{"formula": "otherwise H-terminated Si(001)-(2×1)", "case": "reaction C2H4(g) → C2H4* (addition to dangling bonds; one C atom bonds to each site) at the two atoms of one dimer (bare Ge and bare Ge), 2.36 nm² cell", "xc": "r²SCAN+rVV10", "change in activation energy on including ZPE, with the adsorbed state as the initial state [eV]": -0.02, "zero-point energy correction to the transition-state energy relative to the separated reactants [eV]": 0.05, "change in zero-point energy on adsorption, before reaction [eV]": 0.07, "ΔZPE of reaction (separated reactants → product) [eV]": 0.09}
{"formula": "bare MgO(100)", "case": "etch step CH2F2(g) → CH2F (on 1 Mg and 1 O) + F (on 1 Mg) (CH2F2 breaking its C-F bond), 1.41 nm² cell", "xc": "r²SCAN+rVV10", "ΔE_ZPE, adsorbed reactant to TS [eV]": -0.06, "ZPE correction to the transition-state energy relative to the separated reactants [eV]": -0.03, "change in zero-point energy upon adsorption, before reaction [eV]": 0.03, "ΔZPE of reaction, from isolated reactants to product [eV]": 0.03}
{"formula": "α-cristobalite SiO2(101) with 4.9 single silanols per nm²", "case": "etch step (*O)SiF3 + CH3F(g) → *OCH3 + SiF4(g) (CH3F breaking the last Si-O back bond; once the site has reacted with 2 HF), 1.63 nm² cell", "xc": "r²SCAN+rVV10", "remark": "the saddle covers only a later part of the step", "ΔE_ZPE, adsorbed reactant to TS [eV]": -0.05, "ZPE correction to the transition-state energy relative to the separated reactants [eV]": -0.01}
{"formula": "bare α-Al2O3(0001)", "case": "etch step (*F)2(*O)3AlF → the surface without it + AlF3(g) (AlF3 leaving; once the site has reacted with 3 HF), 1.37 nm² cell", "xc": "r²SCAN+rVV10", "remark": "it's only for a move to another site; the saddle may be that of another motion", "ZPE correction to the activation energy [eV]": 0.00}